Q: What does rVV10 give for ThBrCl (space group P2$_1$/m) (remark: doubtful)?
A: The density of states within about 0.2 eV of the Fermi level is 0.491 states/eV per atom.

Q: What does r²SCAN+D4 give for a neutral phosphorus-on-arsenic antisite defect in ordered In$_{0.25}$Al$_{0.75}$P$_{0.75}$As$_{0.25}$ (space group Pmm2) (64-atom cell, μ$_i$ = μ$_i$(pure element))?
A: The defect formation energy is -0.23 eV.

Task: estimate the DFT-PBEsol result for the (100) surface of HfWO4 (space group P4/nmm) (7.1 Å film) (remark: doubtful: the cells may differ in a second way, such as a distortion that only some of them made, so their differences needn't come from the stated change).
Answer: surface energy 1.12 J/m2

Q: What does DFT-r2SCAN give for a (100)-oriented surface of Sc-Pd compound Sc$_3$Pd$_2$ (space group P4/mbm) (10.9 Å thick layer)?
A: The density of states within about 0.2 eV of the Fermi level is 1.029 states/eV per atom.

Task: estimate the r²SCAN+rVV10 result for a neutral cobalt-on-hafnium antisite defect in Hf-Fe-Co compound HfFeCo$_4$ (space group F-43m) (periodic cell with 24 atoms).
Answer: density of states within about 0.4 eV of the Fermi level 0.900 states/eV per atom, spin polarisation near the Fermi level -60.22 %, net spin moment of the cell 38.66 μB and largest spin moment on one atom 3.154 μB

Q: What does HISS give for the (100) surface of Pt3Cu4 (space group I4/mmm) (6.8 Å film)?
A: The density of states within about 0.2 eV of the Fermi level is 0.296 states/eV per atom.

Task: estimate the DFT-r2SCAN result for inverse Heusler Fe$_2$CoGe.
Answer: density of states within about 0.4 eV of the Fermi level 0.621 states/eV per atom, spin polarisation near the Fermi level -32.93 % and largest spin moment on one atom 2.850 μB

Q: What does GAM give for a neutral hafnium-on-iridium antisite defect (site 2 of 4) in Sc-Hf-Ir compound Sc$_2$HfIr$_9$ (space group P4/mmm) (periodic cell with 24 atoms)?
A: The density of states within about 0.4 eV of the Fermi level is 0.820 states/eV per atom.

Task: estimate the DFT (LDA) result for a (11-20)-oriented surface of Ru-Rh-Co-Al compound Ru$_2$RhCoAl$_4$ (space group R3m) (10.4 Å thick layer).
Answer: calculated band gap 0.00 eV

Task: estimate the DFT-r2SCAN result for a (10-10)-oriented surface of ZrPtSi (zirconium platinum silicide) (space group P6$_3$mc) (10.9 Å thick layer) (remark: doubtful: the cells may differ in a second way, such as a distortion that only some of them made, so their differences needn't come from the stated change).
Answer: density of states within about 0.2 eV of the Fermi level 0.684 states/eV per atom

Task: estimate the BEEF-vdW result for the (100) surface of Ti2Cu3Al (space group Cmmm) (4.1 Å film) (remark: doubtful: it includes the strain energy of another functional's geometry).
Answer: surface energy 1.65 J/m2

Task: estimate the DFT-r2SCAN result for a beryllium dopant on a germanium site in germanium disulfide (space group I-42d) (1 in every 10 substituted).
Answer: lattice constant a 5.531 Å, lattice constant c 9.312 Å, mean distance from the doped site to its 4 nearest neighbours 2.077 Å and change in volume per atom -1.530 %

Q: What does DFT-r2SCAN give for a (001)-oriented surface of Ca-Ir-In compound CaIrIn$_4$ (space group Pmma) (7.4 Å thick layer)?
A: The surface energy is 0.95 J/m2.

Task: estimate the optB88-vdW result for Ta substituting for In (6-fold site) in Ni2In3 (space group P-3m1) (1 in 18).
Answer: density of states within about 0.4 eV of the Fermi level 0.394 states/eV per atom

Q: What does DFT-HSE06 give for a (10-10)-oriented surface of Ba$_2$MgF$_6$ (barium magnesium fluoride) (space group P-3m1) (14.9 Å thick layer)?
A: The electron affinity is 0.53 eV.

Q: What does MACE-MPA-0 (machine-learned potential) give for the Pt-Pd compound Pt$_5$Pd$_3$ (space group P4/mmm)?
A: The lowest optical phonon at the zone centre (negative if imaginary) is 42.21 cm⁻¹.

Q: What does PBE0 give for a neutral native cesium interstitial in CsLaIn$_2$Br$_6$ (cesium lanthanum indium bromide) (space group R3) (periodic cell with 30 atoms)?
A: The calculated widest gap near the Fermi level is 2.205 eV, the calculated gap between filled and empty levels is 1.601 eV, the net spin moment of the cell is 1 μB and the largest spin moment on one atom is 0.235 μB.

Task: estimate the DFT-PBEsol result for an ultrathin sheet of ordered LaSe$_{0.5}$S$_{0.5}$Te$_2$.
Answer: work function 4.83 eV

Task: estimate the DFT-r2SCAN result for the neutral oxygen vacancy (next to 1 Si) in ordered Sn$_{0.25}$Ge$_{0.25}$Si$_{0.5}$O$_2$ (space group P-4) (24-atom cell, μ$_i$ = μ$_i$(pure element)).
Answer: defect formation energy 3.51 eV

Task: estimate the optB88-vdW result for an indium dopant on a zinc site (site 1 of 3) in Mg$_2$Zn$_5$O$_7$ (magnesium zinc oxide) (space group C2/m) (1 in every 15 substituted) (remark: doubtful: it includes the strain energy of another functional's geometry).
Answer: substitution energy 1.38 eV

Q: What does DFT (LDA) give for the (100) surface of Hf2Ni2Au (space group P4/mbm) (3.5 Å film) (remark: doubtful: it includes the strain energy of another functional's geometry)?
A: The surface energy is 2.31 J/m2.

Q: What does r²SCAN+D3(BJ) give for Hf2Te3Se3 (space group Pm)?
A: The calculated band gap is 0.00 eV.

Task: estimate the DFT-PBEsol result for MgGa12 (space group Im-3).
Answer: calculated band gap 0.00 eV

Task: estimate the DFT-HSE06 result for BaZrO3 (space group I4/mcm).
Answer: calculated widest gap near the Fermi level 4.725 eV and calculated gap between filled and empty levels 4.725 eV
Measurements on BaZrO3 (cubic perovskite, Pm-3m) find a band gap of 5.3 eV.

Task: estimate the HISS result for a (110)-oriented surface of SrLaCoH$_6$ (strontium lanthanum cobalt hydride) (space group F-43m) (7.7 Å thick layer) (remark: doubtful).
Answer: net moment 0.22 μB/atom

Q: What does DFT-HSE06 give for an arsenic dopant on a selenium site (next to 4 Mg) in ordered Mg$_{0.4}$Hg$_{0.2}$Zn$_{0.4}$Se (space group I-4m2) (1 in every 25 substituted)?
A: The substitution energy is 3.39 eV.

Task: estimate the DFT-HSE06 result for an antimony dopant on a silicon site (9-fold site) in NbMoSi (niobium molybdenum silicide) (space group P31m) (1 in every 9 substituted).
Answer: density of states within about 0.4 eV of the Fermi level 0.267 states/eV per atom

Task: estimate the DFT (LDA) result for the ordered In$_{0.5}$Al$_{0.5}$P$_{0.5}$Sb$_{0.5}$ (010) surface (space group P2$_1$/m) (9.9 Å thick layer).
Answer: work function 4.66 eV

Q: What does DFT-r2SCAN give for a tungsten dopant on a silicon site in magnesium orthosilicate (space group Cmc2$_1$) (1 in every 10 substituted) (remark: doubtful: the run may have ended in a false, metastable or unconverged electronic or spin state)?
A: The substitution energy is 3.69 eV.

Task: estimate the HSE12 result for the ordered AlP$_{0.5}$Sb$_{0.5}$ (110) surface (space group I-42d) (10.3 Å thick layer) (remark: doubtful: it includes the strain energy of another functional's geometry).
Answer: surface energy 0.79 J/m2

Task: estimate the HSE12s result for the (11-20) surface of KRhF6 (space group R-3) (3.7 Å film) (remark: doubtful: it includes the strain energy of another functional's geometry).
Answer: surface energy 0.06 J/m2

Task: estimate the r²SCAN+rVV10 result for monoclinic yttria.
Answer: calculated band gap 4.57 eV
In experiments on Y2O3 (cubic, Ia-3), the band gap is 5.6 eV.